{"compound": "Li2TlI2Cl", "space_group": "I-42m, #121", "method": "r2SCAN", "effective mass of electrons [m_e]": 0.48}
{"compound": "In2Ga2TeSe2S", "space_group": "Pm, #6", "method": "r2SCAN+D3(BJ)", "calculated bandgap energy [eV]": 0.87}
{"compound": "HfCu2Si2", "space_group": "I4/mmm, #139", "system": "Zn_Si defect, 1-in-10 replacement", "method": "r2SCAN-L", "remark": "doubtful: it includes the strain energy of another functional's geometry", "substitution energy [eV]": -0.18}
{"compound": "fluorite-type PtAl2", "space_group": "Fm-3m, #225", "system": "vanadium-on-Pt substitution, 1-in-8 replacement", "method": "PET-OMat-S (machine-learned potential)", "substitution energy [eV]": 4.25}
{"compound": "Sc3PdNi2", "space_group": "P4/mmm, #123", "system": "Co_Ni defect, 1-in-8 replacement", "method": "PBEsol", "substitution energy [eV]": 0.27}
{"compound": "ordered Hf0.25Ti0.75O2", "space_group": "C222, #21", "method": "r2SCAN", "cell parameter a [Å]": 5.415, "unit-cell edge length b [Å]": 9.851, "c lattice constant [Å]": 5.422}
{"compound": "ScAg4", "space_group": "I4/m, #87", "system": "(1 1 0) slab, 4.6 Å thick layer", "method": "HSE03", "vacuum work function [eV]": 3.98}
{"compound": "Fe8Ga", "space_group": "I4/mmm, #139", "system": "(1 1 0) slab, 11.9 Å thick layer", "method": "PBEsol", "magnetic moment [μ_B/atom]": 1.92}